Computed values

Calculations on Mn2NbNi9 [P4/mmm] with r²SCAN+DMFT at 600 K with a fixed double counting, paramagnetic, with an assumed rate for phonons yield an electrical resistivity at 600 K from dynamical mean-field theory of 128 μΩ-cm and a DMFT Seebeck coefficient at 600 K of 18.9 uV/K.
With r²SCAN+DMFT at 600 K with a fixed double counting, paramagnetic, with an assumed rate for phonons, we obtain for FeCo4 [I4/m] an electrical resistivity at 600 K from dynamical mean-field theory of 52 μΩ-cm and a S(600 K) from paramagnetic DMFT of 1 uV/K.